Simulation summary

| formula | symmetry | system | theory | remark | result | experimental value |
|---|---|---|---|---|---|---|
| VAlB4 | #71 | - | DFT (r2SCAN) | - | average volume per atom 8 Å³/atom | - |
| scheelite HfGeO4 | - | - | r2SCAN+rVV10 | - | calculated energy gap 5.0 eV | - |
| TaV2ZnC2 | P63/mmc | - | DFT (r2SCAN) | - | bulk modulus B0 184 GPa | - |
| MgNiInRhO6 | #146 | - | DFT (r2SCAN) | - | total magnetic moment per atom 0.0 μB/atom | - |
| Mg2Nb3N5 | #12 | - | DFT (r2SCAN) | - | bulk modulus B0 259 GPa | - |
| Ta4C3 | #160 | - | DFT (r2SCAN) | - | total magnetic moment per atom 0.0 μB/atom | - |
| HfNiGe | #216 | - | r2SCAN+rVV10 | - | total magnetic moment per atom 0.0 μB/atom | - |
| alpha-CsCl | Pm-3m | - | evGW0 from r2SCAN | - | Eg^dir (evGW₀) 8.74 eV | band gap 8.1 eV |
| Ca2P2O7 | #15 | - | hybrid DFT (HSE06) | - | calculated direct band gap 7.22 eV | - |
| Cu2HgSnTe4 | #62 | no spin | r2SCAN+rVV10 | - | formation energy per atom -0.1 eV atom⁻¹ | - |
| Gd2MgZrO6 | Ibca | (110) surface | HSE06, as a correction to r2SCAN | from the mean of two faces 1.3 eV apart | HSE06 electron affinity 1.22 eV; HSE06 ionisation potential (IP) 6.32 eV | - |
| LiMgScNb6O11 | #156 | - | hybrid DFT (HSE06) | - | calculated energy gap 1.1 eV | - |
| Sr4Sb2Te | #122 | - | r2SCAN+rVV10 | - | average volume per atom 35 Å³/atom | - |
| LiInSiO4 | Pnma | - | DFT (r2SCAN) | - | G 64 GPa; elastic modulus (E) 161 GPa | - |
| Bi2GeWO8 | #2 | - | DFT (r2SCAN) | - | G 69 GPa; elastic modulus (E) 170 GPa | - |
| Ag2Al4AsPS4 | #26 | carriers: holes | hybrid DFT (HSE06) | - | HSE06 hole effective mass along the lightest direction 0.23 mₑ; assured hole density-of-states effective mass (HSE06) 1.17 mₑ; p-type Fermi surface complexity factor calculated with the HSE06 hybrid functional 2.8; assured valence-band Fermi surface complexity factor Nv*K* from HSE06 2.8; smallest HSE06 direct gap between the top two valence bands near the band edge 0.04 eV | - |
| K2NH2 | C2 | (201) surface | r2SCAN+rVV10 | - | work function φ 2.2 eV | - |
| ordered K0.5Na0.5GaTe2 | #15 | - | r2SCAN+rVV10 | - | average volume per atom 33 Å³/atom | - |
| Cs2Li2WAs2Se2 | #13 | - | DFT (r2SCAN) | - | formation energy per atom -0.9 eV atom⁻¹ | - |
| CsGeBr3 | #36 | (100) face | band alignment (HSE06, as a correction to r2SCAN+rVV10) | about 0.9 eV less on a face of like energy | limiting carrier injection barrier from rutile TiO2 (HSE06) -3.34 eV; HSE06 hole injection barrier from rutile TiO2 -3.34 eV | - |
| Ba3ScRuAsO4 | P4/nmm | (001) surface | r2SCAN+rVV10 | - | work function φ 1.1 eV | - |
| Co2Sn3Te3 | #155 | - | r2SCAN+rVV10 | - | theoretical density 7.86 g cm⁻³; formation energy ΔEcp relative to the most competing phases 241 meV/atom; cohesive energy 3.48 eV atom⁻¹; total density of states (TDOS) at EF 0.46 per eV per atom | CoSn1.5Te1.5 (alloy, trigonal, R-3): density 7.5 g/cm³ (calculated from X-ray cell) |
| Ca3Pb2SnTe6 | C2/m | (10-1) surface | r2SCAN+rVV10 | - | surface energy γ 0.4 J/m² | - |
| Mn5Ge | Cmmm | (131) surface | DFT (r2SCAN) | - | surface energy γ 1.4 J/m² | - |